TASK predicts that CH4N2Te in P21212 has a theoretical energy gap of 2.9 eV.
DFT-HSE06 predicts that Bi₂CuFeO₆ in No. 146 (remark: not the ground state; doubtful) has a theoretical energy gap of 0.3 eV.
HSE06+D3 gives SnTi₄S₁₀ in No. 12 (biaxial ε_∥ = +2.4%, (001) plane) a theoretical energy gap of 1.0 eV.
r²SCAN+SOC gives ordered Hf₀.₅Ti₂.₅C₂ in No. 156 (at 8 GPa) a theoretical energy gap of 0.0 eV.
DFT-HSE06 predicts that ZrPt3Ge2Si2 in Pm has a theoretical energy gap of 0.0 eV.
GW (G₀W₀@HSE06) predicts that CaSrPb₂S₄ in No. 10 has a theoretical energy gap of 2.7 eV.
DFT-r2SCAN gives AlB₃N₄ in No. 38 a theoretical energy gap of 5.3 eV.
v2-sregTM predicts that ordered Al₀.₅Ga₀.₅Te in No. 129 (biaxial ε_∥ = -0.5%, (001) plane) has a theoretical energy gap of 0.0 eV.
SG4 predicts that RuNi2Si4 in R-3m has a theoretical energy gap of 0.0 eV.
SG4 predicts that Ag₃NiBa₂Si₂ in No. 156 has a theoretical energy gap of 0.0 eV.
WC predicts that K₂TeI₂Br₂ in No. 59 has a theoretical energy gap of 1.5 eV.
DFT (LDA) predicts that Cu₅Au in No. 59 has a theoretical energy gap of 0.0 eV.
HSE12s+SOC gives La₆GeTe₃S₂ in No. 12 (under uniaxial strain of -1.2% in the [010] direction) a theoretical energy gap of 0.0 eV.
HSE06+D3(BJ) gives AgH₄C₂N₃Te₂ in No. 14 a theoretical energy gap of 3.2 eV.
DFT-PBEsol gives AlGaInScS₆ in No. 146 a theoretical energy gap of 1.5 eV.
LDA (VWN) predicts that ordered Mg₀.₅Cd₀.₅O in No. 123 has a theoretical energy gap of 0.3 eV.